ordered Mo0.5W0.5Pt2 (Pmmm), superlattice, 1/1 stacking by revTPSS (remark: doubtful: it includes the strain energy of another functional's geometry) -> E_form -0.37 eV per atom
Hf3Zr3N2 (R-3), 2 + 2 superlattice by SevenNet-l3i5 (machine-learned potential) -> E_form -0.98 eV per atom